Simulation summary

| formula | space group | case | functional | remark | result |
|---|---|---|---|---|---|
| Ir2RhAl8 | Immm | (001) surface, 5.7 Å film | HSE12s | - | density of states within about 0.2 eV of the Fermi energy 0.311 states/eV per atom |
| Ca2Zn3 | Immm, orthorhombic | (100)-oriented surface, 8.8 Å film | DFT (r2SCAN) | - | surface energy 0.87 J m-2 |
| Ba2AuSi | R3m, rhombohedral | neutral V_{Ba} (site 2 of 2), 28-atom cell | DFT (r2SCAN) | - | average outward displacement of the defect's nearest neighbors -0.005 angstrom; maximum displacement of a host atom from its unrelaxed position 0.097 angstrom |
| BeCdHgS3 | P3m1 | - | TPSS | - | calculated largest spacing between adjacent energy levels near the Fermi level 0.957 eV; calculated energy gap between occupied and unoccupied states 0.957 eV |
| B2 PdCu | - | Cd_{Cu}, 1 in 16 | HSE12 | doubtful | density of states within about 0.4 eV of the Fermi energy 0.181 states/eV per atom |
| MoN (molybdenum mononitride) | P3m1, trigonal | Co_{Mo}, 1 in 18 | DFT (r2SCAN) | - | density of states within about 0.4 eV of the Fermi energy 0.490 states/eV per atom |
| In2Ga4Te3Se3 | Cm | sheet, 2 layers | rMS-RPBEl | doubtful | EA 3.88 eV |
| Zr5RhZn4 | P4/mmm, tetragonal | neutral B_{i}, 40-atom cell | DFT (r2SCAN) | - | density of states within about 0.4 eV of the Fermi energy 0.488 states/eV per atom |
| Y2Sc2Sb3Te | Cmmm, orthorhombic | - | DFT-PBEsol | - | formation energy -1.14 eV/atom |
| KBrF4 (potassium tetrafluorobromate) | I4/mcm, tetragonal | Cl_{F}, 1 in 16 | WC | - | calculated largest spacing between adjacent energy levels near the Fermi level 2.947 eV; calculated energy gap between occupied and unoccupied states 2.947 eV |
| Co3Cu | R-3m, rhombohedral | - | MEAM (force field) | - | G_Hill 74.26 GPa; Young's modulus E in the Hill approximation 197.5 GPa; elastic constant C11 311.6 GPa; elastic constant C12 144.8 GPa; elastic constant C13 133.9 GPa; elastic constant C33 296.3 GPa |
| Mg2Zn6S7Se | P3m1, trigonal | Cl_{S} (site 4 of 7), 1 in 21 | r2SCAN+rVV10 | - | energy of substitution 1.97 eV |